Computed values

[LAK] LaOs4B4 (P42/n), r2SCAN structure: ballistic conductance per unit area across the (001) plane = 0.425 ×10¹⁵ S/m², ballistic conductance per unit area across the (100) plane = 0.341 ×10¹⁵ S/m², ballistic conductance per unit area across the (110) plane = 0.341 ×10¹⁵ S/m², ballistic conductance per unit area across the (101) plane = 0.405 ×10¹⁵ S/m², ballistic conductance per unit area across the (111) plane = 0.393 ×10¹⁵ S/m²
[PBEsol] CrB-type HfAl (Cmcm) (remark: not checked against measurements): ballistic conductance per unit area across the (111) plane = 0.734 ×10¹⁵ S/m², ⟨G/A⟩ in the ballistic limit, averaged over all plane normals = 0.598 ×10¹⁵ S/m²